DD-RSH-CAM gives a S vacancy (VS) in ScCuSrS3 in Cmcm (site 8f at 0 0.37 0.56) (remark: further charges may be stable) a transition level ε(+2/+1) measured from the VBM of 1.33 eV, a transition level ε(+2/+1) measured down from the CBM of 1.06 eV, a transition level ε(+1/0) measured from the VBM of 1.65 eV and a transition level ε(+1/0) measured down from the CBM of 0.75 eV.
HSE06 hybrid DFT gives the vacancy-H pair (V_Ga–H_i) in GaSb a transition level ε(-1/-2) measured from the VBM of 0.24 eV and a transition level ε(-1/-2) measured down from the CBM of 0.52 eV.
r2SCAN meta-GGA predicts that the Ba-N pair (BaHf–NO) in monoclinic HfO2 (remark: Ba_Hf–N_O(+4) may not be converged; the host may rearrange around Ba_Hf–N_O(+3); the host may rearrange around Ba_Hf–N_O(+4)) has a transition level ε(+4/+3) measured from the VBM of -0.40 eV.
HSE06 hybrid DFT gives Cr vacancy in SrCrO4 in I41/a a transition level ε(+1/0) measured from the VBM of 2.92 eV, a transition level ε(+1/0) measured down from the CBM of 0.93 eV, a transition level ε(0/-1) measured from the VBM of 3.68 eV and a transition level ε(0/-1) measured down from the CBM of 0.17 eV.
HSE06 hybrid DFT predicts that Cl-site Se (SeCl) in C21H14BrClN2 in P-1 has a transition level ε(+1/0) measured from the VBM of 0.02 eV, a transition level ε(+1/0) measured down from the CBM of 4.00 eV, a transition level ε(0/-1) measured from the VBM of 2.34 eV and a transition level ε(0/-1) measured down from the CBM of 1.67 eV.
HSE06 hybrid DFT gives Ba on K's site in K3(SeO4)F in I4/mcm (site 4a at 0 0 0.25) (remark: further charges may be stable) a transition level ε(+1/-1) measured from the VBM of 5.26 eV and a transition level ε(+1/-1) measured down from the CBM of 0.95 eV.
HSE06 hybrid DFT predicts that Ga-site vanadium in CuAu-ordered Ga0.5Al0.5N has a transition level ε(+2/+1) measured from the VBM of 1.07 eV, a transition level ε(+2/+1) measured down from the CBM of 3.10 eV, a transition level ε(+1/0) measured from the VBM of 2.07 eV and a transition level ε(+1/0) measured down from the CBM of 2.10 eV.
PBE0 gives O-site S (SO) in beta-Ga2O3 in C2/m (remark: S_O(+4) may not be converged; the host may rearrange around S_O(+4)) a transition level ε(+4/+2) measured from the VBM of 1.57 eV.
r²SCAN with HSE06 band edges predicts that Mg-site Co (CoMg) in Mg2CaN2 in P-3m1 has a transition level ε(+2/+1) measured from the VBM of 0.75 eV, a transition level ε(+2/+1) measured down from the CBM of 2.51 eV, a transition level ε(+1/0) measured from the VBM of 0.84 eV, a transition level ε(+1/0) measured down from the CBM of 2.41 eV, a transition level ε(0/-1) measured from the VBM of 2.50 eV and a transition level ε(0/-1) measured down from the CBM of 0.75 eV.
PBE0 gives Ca on Zr's site next to Cl on O's site in monoclinic ZrO2 in P21/c (remark: the host may rearrange around Ca_Zr–Cl_O(+1)) a transition level ε(+1/-1) measured from the VBM of 1.60 eV.
r²SCAN with HSE06 band edges gives Ti-site Pt (PtTi) in rutile TiO2 in P4_2/mnm a transition level ε(+2/+1) measured from the VBM of 0.63 eV, a transition level ε(+2/+1) measured down from the CBM of 2.75 eV, a transition level ε(+1/0) measured from the VBM of 0.79 eV, a transition level ε(+1/0) measured down from the CBM of 2.59 eV, a transition level ε(0/-1) measured from the VBM of 2.70 eV and a transition level ε(0/-1) measured down from the CBM of 0.68 eV.
HSE06 hybrid DFT predicts that Ga-site Si (SiGa) in ordered Ga0.8Al0.2Sb in R3m (site 3a at 0 0 0.6) has a transition level ε(+1/0) measured from the VBM of 0.96 eV and a transition level ε(+1/0) measured down from the CBM of 0.00 eV.
r²SCAN+rVV10 with HSE06 band edges predicts that a Cs vacancy (VCs) in CsTeSe3 in P2_1/c has a transition level ε(0/-1) measured from the VBM of 0.03 eV and a transition level ε(0/-1) measured down from the CBM of 1.28 eV.
r²SCAN with HSE06 band edges gives a Se vacancy (VSe) in Al2ZnSe4 in I-4 a transition level ε(+2/0) measured from the VBM of 1.27 eV and a transition level ε(+2/0) measured down from the CBM of 2.03 eV.
HSE06 hybrid DFT predicts that Ca-site Er (ErCa) in SnCaO3 in Pnma (remark: further charges may be stable; 4f levels left out) has a transition level ε(+1/0) measured from the VBM of 4.16 eV and a transition level ε(+1/0) measured down from the CBM of 0.02 eV.
r²SCAN+rVV10 with HSE06 band edges predicts that Sb on Te's site in Te2O3F2 in P-1 (site 2i at 0.36 0.03 0.76) (remark: further charges may be stable) has a transition level ε(+1/-1) measured from the VBM of 1.63 eV and a transition level ε(+1/-1) measured down from the CBM of 3.03 eV.